Simulation summary

[PBEsol] FeRuZnGe in I4/mmm, no. 139 (remark: doubtful: it includes the strain energy of another functional's geometry): energy of mixing from Ru2ZnGe and Fe2ZnGe in the P4/mmm structure = 10.69 meV/atom